Formula  Space group  System  Theory  Surface formation energy [J m⁻²]
GaAl₄P₄As(010)  Cm, monoclinic  7.8-Å-thick slab  r²SCAN  0.96